Formula; Symmetry; System; Method; Remark; Core-level F 1s binding-energy shift (relative to F on O's site at charge +1) [eV]
beta-Ga2O3; No. 12; pair made of a F-for-O substitution and a S-for-O substitution, charge +1, on the O site with 3 Ga at 1.84 to 1.94 Å, atom: F with 3 Ga at 1.95 to 2.22 Å, part of the defect; PBEsol ΔSCF on r2SCAN geometries; such values missed their lab check, which had only other elements; -0.10